Cd2ZnTe3 (I-4m2), -1% biaxial strain in the (001) plane by MACE-MPA-0 (machine-learned potential) => E_strained − E_unstrained 0.821 meV/atom, average in-plane normal stress (+ tensile, − compressive) -0.387 GPa
monoclinic Fe3Co4Ni5 (#10), [001], [010] shear strain component = +4.5% by MEAM (force field) => E_strained − E_unstrained 8.101 meV/atom, shearing stress 5.130 GPa
TiO2-II (Pbcn), +1% uniaxial strain along [001], other dimensions held by MACE-MPA-0 (machine-learned potential) => E_strained − E_unstrained 1.107 meV/atom, σ_uniaxial (tensile > 0) 3.315 GPa
cubic CsSnBr3, (001)-plane biaxial strain: +1.6% by CHGNet 0.3.0 (machine-learned potential) => E_strained − E_unstrained 1.548 meV/atom, average in-plane normal stress (+ tensile, − compressive) 0.367 GPa
Cr3Si-type Mo3Si, [110], [001] shear strain component = +3% by PET-OMAD-S (machine-learned potential) => E_strained − E_unstrained 4.639 meV/atom, shearing stress 3.458 GPa
rhombohedral Hf2V3N5 (#166), (0001)-plane biaxial strain: +0.8% by DFT-PBEsol (remark: doubtful) => E_strained − E_unstrained 2.069 meV/atom
orthorhombic Ru7Pt3 (#38), +2.4% [001] uniaxial strain by PET-MAD-S 1.6 (machine-learned potential) => E_strained − E_unstrained 8.115 meV/atom, σ_uniaxial (tensile > 0) 7.809 GPa
orthorhombic SnSi2Ge3 (#21), +2% (001) biaxial strain, out-of-plane dimension fixed by PET-OMat-S (machine-learned potential) => E_strained − E_unstrained 8.060 meV/atom, average in-plane normal stress (+ tensile, − compressive) 2.543 GPa